Simulation summary

AuTa$_4$ (#87), +2% biaxial strain in the (110) plane | r2SCAN | V/N: 18 A^3/atom